First-principles data

Calculations on FeInNP (Pmm2) (+3% (001) biaxial strain) with DFT (PBE) yield a density of states N(E) averaged over approximately EF ± 0.2 eV of 0.632 states/eV per atom and a Fermi-surface average of vF of 3.328 10⁵ m/s.